Simulation summary

Within HSE06 on r2SCAN geometries, an O atom (neighbours Ga at 1.82 Å (which has 4 O), Zn at 1.88 Å (3 O), In at 2.54 Å (4 O); 3.37 Å from the defect) at an O vacancy (charge 0; the missing O was bonded to 2 In and 1 Ga; nearest metals In at 1.5 Å, Ga at 1.9 Å, Zn at 3.0 Å, In at 3.1 Å and Ga at 3.4 Å) in a-InGaZnO₄ at a low density of 4.75 g/cm³ (remark: such values missed their lab check; a learned potential made the glass; includes a lasting rearrangement of the glass) is found to have a ¹⁷O quadrupole coupling C_Q (eQV_zz/h) of -6.43 MHz and an asymmetry parameter η of the electric field gradient tensor of 0.70.